LDA gives monoclinic Mg3Zn3SSe2Te3 [Pm] a formation energy of -0.7 eV per atom. r2SCAN+D4 gives KNa2H3F6 [C2/m] a formation energy of -2.4 eV per atom.